At the r²SCAN level, orthorhombic MoTa2Si6 (space group C222, #21) shows a Θ_D (elastic) of 596.6 K.